Simulation summary

formula  method  remark  dissociation energy at 0 K [eV]
the gas-phase dissociation CrO2Et2 → CrO2Et + C2H5  ωB97M-V//ωB97X-D3(BJ)  not checked against measurements; unsure, as CCSD(T) disagrees; the double hybrid and the other functionals disagree  1.76